* (110) face of bare tantalum, ordered monolayer of the alcohol C12H26O (R-OH → RO* + ½ H2, R = dodecyl), Γ = 4.35 molecules nm⁻², 1/cell: optB88-vdW on rev-vdW-DF2 geometries (remark: not checked against measurements; noisy by about 0.05 eV) work function Φ of the uncoated substrate 4.99 eV